r2SCAN meta-GGA gives PrNiP [P63/mmc] an electron-phonon resistivity at 300 K of 52.9 μΩ-cm. perturbation theory (r2SCAN) gives Sc2SeS2 [Fddd] (temperature: 600, bands: hse06, carriers: electrons, doping: 19) a clamped-ion permittivity ε∞ used for AMSET transport calculations of 7.6. r2SCAN, of the electrons alone, at long wavelengths gives trigonal CaZn₇O₈ [P3m1] a refractive index anisotropy (Δn) of 0.004 and an index of refraction of 2.039. r2SCAN meta-GGA gives orthorhombic Dy₂Ni₃Ga₅ [Ibam] (remark: 4f moments left out; the magnetic order is undecided) a net spin moment of 0.00 μ_B/atom. r2SCAN+rVV10 gives monoclinic Zr₅Ge₂Sb₂ [P2₁/c] (no spin) an E_f of -0.92 eV/atom. GGA-PBEsol predicts that La7Sn3N2 [Cmmm] has a net spin moment of 0.00 μ_B/atom. r2SCAN+U predicts that monoclinic MgFeVMo₃O₁₄ [P2₁] (remark: without LO-TO splitting) has a maximum zone-center phonon frequency (no LO-TO splitting) of 1033 cm-1. HSE06 hybrid DFT predicts that rhombohedral Ag₃SnTe₃ [R3̄] has an E_f of -0.14 eV/atom. r2SCAN meta-GGA gives monoclinic Yb₂Cr₂C₃ [C2/m] a B0 of 127 GPa. r2SCAN meta-GGA gives Zr5AlSb3 [P63/mcm] a theoretical density of 7.37 g/cm³, a ΔE vs. competing phases of -11 meV per atom, a cohesive energy per atom of 5.21 eV/atom and an electronic density of states at the Fermi level N(EF) of 0.46 per eV per atom. r2SCAN+rVV10 predicts that orthorhombic ZnSnSbP [I2₁2₁2₁] has a theoretical density of 5.29 g/cm³ and a cohesive energy per atom of 2.99 eV/atom. Boltzmann equation in r2SCAN gives tetragonal CuHg₂AlS₄ [I4̄] a fractional contribution of intermode tunnelling to κph at T = 300 K from the phonon Boltzmann equation in r2SCAN of 13.32 %, a highest-to-lowest directional ratio of lattice thermal conductivity κl at 300 K obtained by solving the BTE with r2SCAN force constants of 1.04, a minimum principal component of κph(300 K) from the BTE at the r²SCAN level of 0.87 W/(m·K), a r2SCAN BTE mode-averaged phonon linewidth normalized by frequency at 300 K of 4.64 % and an orientationally averaged κ_lat at 300 K from r2SCAN of 0.882 W/(m·K). r2SCAN meta-GGA gives the (112) face of tetragonal Sr₄CaSi₃ [I4/mcm] a surface energy of 0.66 J/m^2. r2SCAN meta-GGA predicts that triclinic LiGeTe₂ [P1̄] has an E_f of -0.50 eV/atom. r2SCAN meta-GGA gives monoclinic Ca₂Ti₃O₈ [C2/m] an E_f of -3.42 eV/atom. HSE06 hybrid DFT gives monoclinic PaVO₅ [C2/c] a calculated smallest direct gap of 4.47 eV and a calculated energy gap including spin-orbit interaction of 4.29 eV.